Simulation summary

compound  symmetry  theory  elastic constant (C44) [GPa]  elastic constant (C55) [GPa]  elastic constant (C66) [GPa]  elastic constant (C14) [GPa]  elastic constant (C15) [GPa]  elastic constant (C16) [GPa]
C6H15AgF6N3P  P-1  r2SCAN+rVV10  6.3  10.1  7.3  -1.4  2.3  -0.1